Calculations on gaseous PI⁻ (doublet, anion of: phosphorus monoiodide) with ωB97X-D3(BJ) yield an interatomic distance d(P-I) of 2.477 Å.